Calculated properties

SrMg2PtIn [I4mm], Ag substituting for In, 1 in 5
functional: TM
remark: doubtful: it includes the strain energy of another functional's geometry
substitution energy: 0.4 eV

Rb2Co2NiS4 [Fmmm], Pd substituting for Ni, 1 in 4
functional: PBEsol
substitution energy: 0.1 eV

Zn2SSe [Cm], Cl substituting for S (site 1 of 3), 1 in 9
functional: SevenNet-l3i5 (machine-learned potential)
substitution energy: 0.2 eV

Mo4S7Te [P3m1], Re substituting for Mo (site 4 of 4), 1 in 12
functional: vdW-DF2
remark: doubtful: it includes the strain energy of another functional's geometry
substitution energy: 1.4 eV

chalcopyrite CdGeAs2 [I-42d], N substituting for As, 1 in 16
functional: LDA
remark: doubtful: it includes the strain energy of another functional's geometry
substitution energy: 0.6 eV

Ag4Zn [C2/m], Pt substituting for Ag, 1 in 24
functional: r²SCAN
substitution energy: -0.5 eV

V5S4 [I4/m], carbon substitutional on sulfur (C_{S}), substituted fraction x = 1/12
functional: HSE06
substitution energy: 2.3 eV

TiCuAl [I4mm], gold substitutional on copper (Au_{Cu}), substituted fraction x = 1/9
functional: AM05
remark: doubtful: it includes the strain energy of another functional's geometry
substitution energy: -0.5 eV

β-Cr2N [P-31m], In substituting for Cr, 1 in 18
functional: optB88-vdW
remark: doubtful: it includes the strain energy of another functional's geometry
substitution energy: 2.9 eV

zinc orthosilicate phase II, beryllium substitutional on zinc (Be_{Zn}), substituted fraction x = 1/8
functional: PBEsol
substitution energy: -2.2 eV

Al7P2AsSb4 [R3m], tin substitutional on antimony (Sn_{Sb}) (site 1 of 4), substituted fraction x = 1/16
functional: N12
remark: doubtful: it includes the strain energy of another functional's geometry
substitution energy: 1.0 eV

silver indium ditelluride (AgInTe2) [I-42d], cadmium substitutional on indium (Cd_{In}), substituted fraction x = 1/8
functional: rev-vdW-DF2
remark: doubtful: it includes the strain energy of another functional's geometry
substitution energy: 0.3 eV

CuFeSb [R-3m], palladium substitutional on copper (Pd_{Cu}) (6-fold site), substituted fraction x = 1/8
functional: SOGGA
remark: doubtful: it includes the strain energy of another functional's geometry
substitution energy: 0.0 eV

BaCuSi [P2_13], cesium substitutional on barium (Cs_{Ba}), substituted fraction x = 1/8
functional: HSE06
substitution energy: 2.0 eV

zirconium monosulfide (ZrS) [P4/nmm], iridium substitutional on zirconium (Ir_{Zr}), substituted fraction x = 1/16
functional: LDA
remark: doubtful: it includes the strain energy of another functional's geometry
substitution energy: 2.8 eV

zinc carbodiimide (ZnCN2) [C2], gallium substitutional on carbon (Ga_{C}), substituted fraction x = 1/8
functional: HSE06
substitution energy: 4.0 eV

Ga2Ti2O7 [P2_1/c], cadmium substitutional on gallium (Cd_{Ga}), substituted fraction x = 1/8
functional: PBEsol
substitution energy: 3.6 eV

Na2NiH4 [I4/mmm], zinc substitutional on nickel (Zn_{Ni}), substituted fraction x = 1/9
functional: PBEsol
substitution energy: 0.9 eV

α-elemental tin, substitutional yttrium dopant (Y_{Sn}), substituted fraction x = 1/32
functional: r²SCAN
remark: doubtful
substitution energy: 0.7 eV

MgAg2SiS4 [I-42m], Ga substituting for Si, 1 in 4
functional: MACE-MPA-0 (machine-learned potential)
substitution energy: 0.2 eV

HfSbS4, fluorine substitutional on sulfur (F_{S}) (next to 2 Hf and 1 Sb) in a sheet, substituted fraction x = 1/24
functional: SevenNet-l3i5 (machine-learned potential)
substitution energy: -3.0 eV

GeSi2 [P-3m1], P substituting for Ge (next to 4 Ge), 1 in 16
functional: OFR2
remark: doubtful: it includes the strain energy of another functional's geometry
substitution energy: 0.4 eV

ZnCrAlS4 [Imma], gallium substitutional on aluminum (Ga_{Al}), substituted fraction x = 1/4
functional: MS-PBEl
remark: doubtful: it includes the strain energy of another functional's geometry
substitution energy: 1.6 eV

TaPd [P4/nmm], Ga substituting for Ta, 1 in 16
functional: r²SCAN
substitution energy: -0.2 eV